DFT results

Rh2In2Sn (P-3m1), +1.5% biaxial strain in the (0001) plane; SevenNet-l3i5 (machine-learned potential); lowest optical phonon at the zone centre (negative if imaginary): 75.28 cm⁻¹
MgCd3O4 (P-43m), -0.75% uniaxial strain along [110]; MACE-MPA-0+D3(BJ) (machine-learned potential); lowest optical phonon at the zone centre (negative if imaginary): 71.83 cm⁻¹
ordered Ti3In0.5Ga0.5 (P-6m2), on the lattice of Ti6InBi; PBEsol; lowest optical phonon at the zone centre (negative if imaginary): 101.5 cm⁻¹
TlPF4 (C2); SevenNet-l3i5 (machine-learned potential); lowest optical phonon at the zone centre (negative if imaginary): 41.41 cm⁻¹